Computed values

PBE+D3 run on KMgH3 (Pm-3m), Ba substituting for K, 1 in 8 (remark: doubtful: it includes the strain energy of another functional's geometry) finished: energy of substitution = -1.46 eV
DFT (PBE) run on TiNbSiGe (Cm, no. 8), tantalum incorporated on the titanium sublattice (TaTi), 1/8 substitution finished: energy of substitution = 0.71 eV
SevenNet-0 (machine-learned potential) run on hexagonal ReB2 (P63/mmc), P substituting for B, 1 in 16 finished: energy of substitution = 0.88 eV
DFT (LDA) run on Ga5BP6 (P3m1, no. 156), carbon incorporated on the phosphorus sublattice (CP) (site 3 of 6), 1/18 substitution (remark: doubtful: it includes the strain energy of another functional's geometry) finished: energy of substitution = 2.16 eV